DFT results

crystal; method; remark; base-10 logarithm of the desorption rate constant in s⁻¹ at 200 °C; base-10 logarithm of the desorption rate constant in s⁻¹ at 300 °C; base-10 logarithm of the desorption rate constant in s⁻¹ at 400 °C
Al(N(CH3)2)(CH3)2 adsorbed on Mo(111); detailed balance with unit sticking on optB88-vdW//rev-vdW-DF2; the same calculation in rev-vdW-DF2 missed its lab check on binding energies; -16.7; -10.4; -6.0
NO/Ru(10-15) adsorption system; detailed balance with unit sticking on rev-vdW-DF2; this method missed its lab check on binding energies; -16.7; -10.8; -6.7